Calculated properties

According to LAK + Landauer transport, the fcc-Cu(111)/CsCl-structured OsSi(110) heterointerface (layers bottom-up, 18:8 surface cells, max. strain 1.5%, close-packed directions parallel) (remark: the same calculation in r2SCAN missed its lab check on sharp joins of pure metals; an idealized interface) has a specific resistance of 4.96 fΩ m², an average reflection probability R for electrons incident from the lower Cu side of 86.3 %, a R̄ (incident from the upper OsSi) of 65.6 % and an area-normalized Landauer conductance of 0.1530 ×10¹⁵ S/m². According to rev-vdW-DF2, the CHCHCHC adsorbate on the Si termination of HfSi(210) (axis convention b < c < a) has a q_Bader(ads) of -2.22 e, an adsorption-induced work function change at a coverage of one adsorbate per 1.07 nm² of -0.26 eV and a highest harmonic vibrational frequency of the adsorbate of 3069 1/cm. According to HSE06 on r2SCAN geometries, an O atom (bonded to 1 In, 1 Ga and 2 Zn; 3.89 Å from the defect) at interstitial H (charge -1; as a hydroxyl; nearest metals Ga at 2.5 Å, Ga at 2.7 Å, In at 2.8 Å, Ga at 3.2 Å and Zn at 3.2 Å) in amorphous InGaZnO₄ (a-InGaZnO₄) (remark: such values missed their lab check; a learned potential made the glass; it may ionize in a larger cell; metals trap two of the electrons, and in HSE06 such forms are almost never as stable as charge +1; includes a lasting rearrangement of the glass) has a ¹⁷O quadrupole coupling constant (C_Q) of 3.32 MHz. At the harmonic transition-state theory on r2SCAN+rVV10//rev-vdW-DF2 level, the reaction Ru(Me-amd)2(CO)2* + O* → Ru(Me-amd)2(CO)* + CO2* on Ru(0001) (Me-amd: N,N'-dimethylacetamidinate) (remark: the same calculation in rev-vdW-DF2 missed its lab check on barriers; only an estimate, as no saddle converged) shows a log10 of the forward rate coefficient in s⁻¹ per surface site at 200 °C, for unit coverages of the reactants of -1.6, a log10 of the forward rate coefficient in s⁻¹ per surface site at 300 °C, for unit coverages of the reactants of 0.9, a log10 of the forward rate coefficient in s⁻¹ per surface site at 400 °C, for unit coverages of the reactants of 2.6 and a log10 kb (s⁻¹ per site, unit coverages) at 300 °C of 2.6. At the ωB97M-V//ωB97X-D3(BJ) level, the splitting of a free CH₂F₂ molecule into neutral CH₂F and F fragments (remark: not checked against measurements) shows a bond dissociation energy (BDE) at 0 K of 5.10 eV. At the DFT (r2SCAN) level, an O atom (bonded to 2 Ga and 1 Zn; 3.92 Å from the defect) at interstitial H (charge +1; as a hydroxyl; nearest metals Ga at 2.4 Å, Ga at 2.4 Å, Ga at 2.7 Å, Ga at 2.8 Å and Ga at 3.2 Å) in amorphous In-Ga-Zn oxide (In:Ga:Zn = 1:2:1) (remark: not checked against measurements; a learned potential made the glass; includes a lasting rearrangement of the glass; without the cell's charged background, about 0.2 eV higher per unit of positive charge; with the core hole its sign may differ) shows an initial-state O 1s core-level binding energy shift relative to the O average in the defect-free film of 0.17 eV and an O 1s binding energy shift in the initial-state approximation, relative to the same atom without the defect of -0.08 eV. According to hybrid DFT (HSE06), Mg on Hf's site in 1T-HfS2 in P-3m1 (remark: a further charge may be stable) has a highest stable defect charge state of 0.00 e and a lowest charge state that is stable of -2 e. According to r2SCAN+rVV10, a Cl atom (bonded to Al) of intact adsorbed AlCl3 on clean cubic TaN(100) in a distorted geometry (adsorbed at a surface density of 0.65 × 10¹⁴ per cm²) (remark: the thin slab distorts; the surface is metastable, as it has a lower form) has a Cl–Al bond length of 2.09 Å and a height h above the top non-H atom of the adsorbate-free slab of 3.7 Å. According to r2SCAN+rVV10, a single Mo adatom at a close-packed step, with Zn in every second site of its edge, of Mo(110) (remark: the adatom is metastable, as it's lower once it enters or rearranges the surface; the slab's magnetism may be an artefact; the added element's arrangement is assumed) has a dNN(Mo) at the step foot of 2.37 Å, a Bader charge at the step's foot of -0.12 e and an unsigned Hirshfeld atomic spin moment at the foot of the step of 0.01 μ_B. At the DFT (PBEsol) level, intermetallic RuAl in Pm-3m, no. 221 ((110)[001] shear superimposed on a constant hydrostatic tensile stress of 2 GPa, other stress components relaxed, stress and strain relative to the hydrostatic state) (remark: not checked against measurements; in r2SCAN an instability sets in before the peak) shows an ideal shear strength (first maximum of the true stress) of 17.9 GPa and an engineering shear strain at peak shear stress of 22.5 %. According to transition-state theory on ωB97M-V//r2SCAN+rVV10, H2 adsorbed on amorphous SiO2 with 4.1 OH per nm², carrying the product of O-H* + RuCp2 → O-Ru(C5H5)* + CpH (cell footprint 1.45 nm², gas pressure set to 10 Pa) (remark: not checked against measurements; one patch of a glass that a learned potential made; the precursor's own reaction is doubtful; the slab has a lower form) has a log10(equilibrium coverage) of the molecularly adsorbed species at 250 °C, as a fraction of sites and with reactions neglected of -7.1. According to scalar-relativistic r2SCAN, an isolated As⁰–Xe⁰ atom pair (spin treatment: unrestricted, state: lowest found) has a 2M_S at R = 3.75 Å of 3.